Simulation summary

crystal & symmetry & case & functional & remark & average DOS within approximately ±0.4 eV of the Fermi level [states/eV per atom] \\
\hline
CuGeTi & I4/mmm, tetragonal & - & r2SCAN+D3(BJ) & - & 0.389 \\
BaPPd & P$\bar{6}$m2, hexagonal & neutral Ba-on-Pd antisite, 24 atoms/cell & rev-vdW-DF2 & doubtful & 0.380 \\